Calculated properties

Within PET-MAD (a learned potential), K hopping along O-Si⁴⁺-O in amorphous SiO2, model D (around 21: Si-O-Si 117° and 128°) is found to have an energy of formation relative to the atom in the silicon crystal of -4.61 eV and a reaction energy of the hop of -0.264 eV.

C hopping along O-Si⁴⁺-O at a Si(001)/SiO2 interface, model B (around 2: Si-O-Si 123° and 135°) at +4.0% strain was studied in PET-MAD (a learned potential), where its energy of formation relative to the atom in the silicon crystal equals 3.13 eV and its reaction energy of the hop equals -0.275 eV.

the lead atom hopping via Si⁰–Sn–O, where tin takes the place of Si³⁺, in model A of the +5.0%-strained Si(001)–SiO2 interface (entry no. 1, Si–Si distance 2.39 Å, Si–O–Si angle 118°) was studied in PET-MAD (a learned potential), where its energy of formation relative to the atom in the silicon crystal equals 1.87 eV and its reaction energy of the hop equals -2.65 eV.

Within PET-MAD (a learned potential), the As jump along Si(0)-Si(2+)-O in model A of the SiO2/Si(001) interface (entry 4, Si-Si bond length 2.37 Å, Si-O-Si bond angle 126°) at an applied strain of -3.5% is found to have an energy of formation relative to the atom in the silicon crystal of 3.20 eV and a reaction energy of the hop of 1.16 eV.

Within PET-MAD (a learned potential), O hopping along Si³⁺-Si³⁺-O in amorphous SiO2 with an oxygen vacancy (entry 3: Si-Si 2.32 Å, Si-O-Si 119°) is found to have an energy of formation relative to the atom in the silicon crystal of -2.29 eV and an activation energy for migration of 7.58 eV.

Within PET-MAD (a learned potential), Si hopping along O-Si⁴⁺-S(for O) at a Si(001)/SiO2 interface, model A (around 32: Si-O-Si 167° and 165°) at +0.7% strain is found to have an energy of formation relative to the atom in the silicon crystal of 3.96 eV and an activation energy for migration of 0.456 eV.

the C jump along S–Si⁴⁺–O (S on the O site) in Si(110)/SiO2 interface model A strained by -0.1% (around 7, Si–O–Si bond angles of 128° and 145°) was studied in HSE, where its energy of formation relative to the atom in the silicon crystal equals 3.35 eV and its reaction energy of the hop equals 0.456 eV.

O diffusion via the Si³⁺-AlH-Ge path, with AlH on the O site and Ge on the second Si³⁺ site, at the Si(110)/SiO2 interface (model D, across site 13, ∠Si-O-Si = 137°) was studied in HSE, where its energy of formation relative to the atom in the silicon crystal equals -2.14 eV and its reaction energy of the hop equals 1.61 eV.

Within PET-MAD (a learned potential), one Si atom migrating along the O-C-O linkage (C in place of Si⁴⁺) around site 1 at the interface of SiO2 with (110)-oriented silicon (model B, Si-O-Si angles 123° and 124°) is found to have an energy of formation relative to the atom in the silicon crystal of 2.09 eV and a reaction energy of the hop of -0.327 eV.

Within PET-MAD (a learned potential), the Si jump along O–Si(IV)–O around site 13 (120° and 151° Si–O–Si angles) in a-SiO2 containing a VO defect is found to have an energy of formation relative to the atom in the silicon crystal of 4.49 eV, a reaction energy of the hop of -0.428 eV and an activation energy for migration of 1.11 eV.

Within HSE06 (CP2K, on a learned potential's structure, spin orbit: False), As diffusion via the Ge–O–Si⁴⁺ path at a -5.0%-strained Si(111)/SiO2 interface (model A, Ge on a Si³⁺ site, across site 25, ∠Si–O–Si = 142°) is found to have an energy of formation relative to the atom in the silicon crystal of 1.83 eV and a reaction energy of the hop of 1.48 eV.

Si hopping along Si⁴⁺-NH(for O)-Si⁴⁺ in amorphous SiO2, model G (across 21: Si-O-Si 130°) at +5.0% strain was studied in PET-MAD (a learned potential), where its energy of formation relative to the atom in the silicon crystal equals 3.58 eV and its activation energy for migration equals 0.466 eV.